uncharged aqueous species [Pb(NO3)(OH)(H2O)2], roughly square pyramidal, singlet, ligand bound by 2 O; ligand, in any protonation state: nitrate; B3LYP-D4/C-PCM with no outer waters; shortest lead–ligand oxygen bond distance: 2.670 Å; longest bond length from Pb to the ligand's O: 2.882 Å; Pb–O(hydroxo) bond length: 2.222 Å; d_min(Pb–OH2): 2.573 Å; longest Pb–OH2 bond length: 2.661 Å